DFT results

formula  symmetry  functional  elastic shear modulus [GPa]  E [GPa]  Poisson's coefficient ν  density ρ [g cm⁻³]  bulk modulus of elasticity [GPa]  universal anisotropic index
Ca2ZnGe3  P63/mmc  r2SCAN  37.4  91.7  0.23  4.52  53.1  0.32
BaCuScSe3  P21/m  r²SCAN+rVV10  31.0  78.0  0.26  5.41  52.8  0.58
Cu4SiP10  R3m  r2SCAN  63.8  153  0.20  3.94  86.0  0.46
LaGaAl  P-6m2  r2SCAN  54.4  129  0.19  5.28  67.3  0.16
Tb2NiAs2  P63/mmc  r2SCAN  54.9  140  0.27  8.44  102  0.18
C20H16Br2  P-1  r²SCAN+rVV10  4.8  12.6  0.32  1.79  11.3  4.6
TiTa5C4  C2/m  r2SCAN  136  348  0.28  13.1  264  0.18
Ti3MnC2As2  P3m1  r2SCAN  99.7  250  0.25  6.05  167  0.71